Computed values

According to r²SCAN+rVV10, the reaction [C4H9S]* + AlEt3 → Et* + [C4H9S]AlEt2 (AlEt3 = triethylaluminium) at a full inhibitor layer of butanethiol (bound by BuSH → C4H9S* + ½ H2; 5.9 per nm²), less one molecule per cell, on bare Mo(110) (1.54 nm² cell) (remark: not checked against measurements; the separated products may be too high) has an energy of the separated products relative to the separated reactants of 1.35 eV.

At the r²SCAN+rVV10//rev-vdW-DF2 level, the reaction CH3O* → CH3* + O* on Ru(10-11) (remark: not checked against measurements) shows a reaction energy for separately adsorbed reactants and products of -1.10 eV.

At the rev-vdW-DF2//r²SCAN+rVV10 level, the reaction O-Hf(NEtMe)3* + OH → O-Hf(NEtMe)2(OH)* + NEtMe (ligand's substitution by a radical; following O-H* + Hf(NEtMe)4 → O-Hf(NEtMe)3* + HNEtMe; the grafted Hf is bonded to one O and one OH of the surface) on hydroxylated α-cristobalite SiO2(101) with 4.9 single silanols per nm² (1.63 nm² supercell) (remark: not checked against measurements) shows an overall reaction energy, from separated reactants to separated products of -1.79 eV.

At the optB88-vdW//rev-vdW-DF2 level, the reaction CH3N(C)CH2CN(CH3)CH3* + O* → CH3N(C)CH2CN(CH2)CH3* + OH* on Ni(111) (remark: not checked against measurements) shows a reaction energy for separately adsorbed reactants and products of 0.18 eV.

According to rev-vdW-DF2, the reaction Rh(cod)(Cp)* → Rh(cyclo[CH2CH2CHCHCH2CHCHCH])(Cp)* + H* on Rh(111) (cod: 1,5-cyclooctadiene) (remark: this method puts whole depositions too far uphill; a bond is so stretched that an adsorbate may be little more than its pieces) has a reaction energy for separately adsorbed reactants and products of -1.56 eV.